According to HSE06 ΔSCF on r2SCAN+rVV10 geometries, a V atom (in ClH2NOV; bonded to O, N and Cl, and to O of the surface) of the adsorbed product of the step O-VOCl2* + NH3 → O-VOCl(NH2)* + HCl (earlier: VOCl3 binds at O-H and loses Cl as HCl) on (101) surface of α-cristobalite SiO₂ with a single-silanol density of 4.9 nm⁻² (θ = 0.61 nm⁻²) (remark: not checked against measurements; the product may have lower forms; less sure, as electrons probably drifted into a level that the hole pulls down; less sure for a transition metal in a compound) has a V 2p3/2 core-level binding energy shift ΔE_B referenced to V coordinated by O and 3 Cl in the free VOCl₃ molecule of -1.12 eV.